RPBE predicts that the (100) intermetallic ZrIrAl surface (Amm2) has a ΔE_CO* (RPBE) of -1.561 eV.